Q: What does r²SCAN+rVV10 give for 1,3-dimethylimidazol-2-ylidene adsorbed on hydroxylated monoclinic HfO2(-111), with 2.3 terminal OH and 2.3 bridging OH per nm² (molecular adsorbate, areal density 0.76 nm⁻²)?
A: The net Bader charge of the adsorbate is 0.12 e and the adsorption-induced vacuum level shift is -1.14 eV.

Q: What does PBE0-D3(BJ)//ωB97X-D3(BJ) give for the gas-phase dissociation GaH3(OMe2) → GaH3 + Me2O (remark: not checked against measurements)?
A: The BDE at 0 K is 0.61 eV.

Task: estimate the r²SCAN+rVV10 result for the reaction NH2* + aniline → NHPh* + NH3 (surface group's replacement) on α-cristobalite SiO2(101) with 4.9 NH2 per nm² (1.63 nm² cell) (remark: not checked against measurements; the surface is metastable, as it has a lower form).
Answer: E_act (adsorbed reactants → TS) 1.55 eV, transition-state energy relative to the separated reactants 0.79 eV, E(TS) − E(adsorbed products) 1.50 eV and effective activation barrier E_eff (maximum height of any state above any preceding state, desorption included) 1.55 eV

Task: estimate the PBEsol ΔSCF on r²SCAN geometries result for a nearest-neighbor Ge_Si–Al_Si pair in diamond cubic silicon (#227) (charge -1, atom: Si with 3 Si at 2.34 Å and 1 Al at 2.41 Å, 2.4 Å from the defect) (remark: such values missed their lab check; one k-point can split like atoms by about 0.3 eV; the frozen core may make Si's shifts 10 to 20% too large).
Answer: binding-energy shift of the Si 2p photoemission peak from its position in the defect-free material -0.78 eV

Q: What does LAK on r²SCAN geometries give for an O atom (bonded to 1 In, 2 Ga and 1 Zn at 1.91 to 2.25 Å) in amorphous InGaZnO4 of low density (4.75 g/cm³) (defect-free, quenched sample 7) (remark: such values missed their lab check; a learned potential made the glass)?
A: The ¹⁷O quadrupole coupling constant (C_Q) is -3.24 MHz.

Q: What does RPBE//rev-vdW-DF2 give for CH3CH(CH3)CH2C(CH3)CH3(ads) → CH3CH(CH3)CHC(CH3)CH3(ads) + H(ads) on the Ru(10-15) surface (remark: not checked against measurements)?
A: The ΔE of reaction with adsorbates at infinite separation is -0.70 eV.

Q: What does RPBE//rev-vdW-DF2 give for CHOH adsorbed on Mo(110) precovered with 1.7 PhEt per nm² (1.75 nm² cell, PhEt: ethylbenzene) (remark: the same calculation in rev-vdW-DF2 missed its lab check on clean surfaces; the search may have missed a lower arrangement of the layer)?
A: The ΔE_f (vs. CH4(g), H2O(g), H2(g)) is 1.95 eV.

Task: estimate the PBEsol (partly with r²SCAN force constants) + T-matrix result for W on Al's site in wurtzite AlN (P63mc) (charge +1, 2 unpaired electrons) (remark: not checked against measurements; the defect's scattering is probably a little low; a weak resonance can come from the cell's size; leaves out scattering by the defect's spin or reorientation).
Answer: ν_res for phonon scattering 2.5 THz

Task: estimate the HISS result for O vacancy near the amorphous HfO2/amorphous InGaZnO4 interface (with the Fermi level at the a-InGaZnO4 VBM and O2 molecules as reference state, 6.5 Å into a-InGaZnO4 from interface 2, bonds to 1 gallium, 1 indium and 1 zinc) (remark: one site in one model; a nearby site is lower; a lower state of another sort isn't counted; a lower structure may be missing; not checked against measurements).
Answer: formation energy, charge state +2 -1.23 eV

Task: estimate the optB88-vdW//r²SCAN+rVV10 result for the reaction MoCl5 → MoCl4* + Cl* at a full inhibitor layer of methanesulfonic acid (bound by MeSO3H + OH* → CH3SO3* + H2O; 3.6 per nm²) on a-Al2O3 (7.2 OH/nm²) (A = 1.11 nm² per cell) (remark: not checked against measurements; a surface atom is drawn up, over an unknown barrier; one patch of a glass that a learned potential made; the slab has a lower form).
Answer: reaction energy from the separated reactants to the adsorbed products -0.14 eV